Calculated properties

Formula, Functional, Remark, Result
diffusion of the N vacancy along the Σ5 (001) twist grain boundary in rock-salt TiN, DFT-PBEsol, not checked against measurements, segregation energy relative to the same defect in bulk TiN (negative = favourable) -1.06 eV
the gas-phase dissociation AlCl(NMe2)⁺ → AlCl + NMe2⁺ (rearranged), ωB97M-V//ωB97X-D3(BJ), not checked against measurements, E_diss at 0 K 0.46 eV